DFT results

orthorhombic Y3Ag4Zn4 [Immm]
functional: r²SCAN
nearest neighbours (Zn–Zn): 2.51 Å
nearest neighbours (Ag–Zn): 2.59 Å
nearest neighbours (Y–Ag): 3.13 Å
nearest neighbours (Y–Zn): 3.14 Å

monoclinic Gd3Pd2 [P21/c]
functional: r²SCAN
nearest neighbours (Pd–Pd): 2.87 Å
nearest neighbours (Gd–Pd): 2.94 Å

triclinic C20H19F [P-1]
functional: r2SCAN+rVV10
nearest neighbours (C–H): 1.08 Å
nearest neighbours (C–C): 1.34 Å
nearest neighbours (C–F): 1.36 Å

tetragonal TaNi5Al4 [P4/mmm]
functional: r²SCAN
nearest neighbours (Ni–Al): 2.45 Å
nearest neighbours (Ta–Ni): 2.70 Å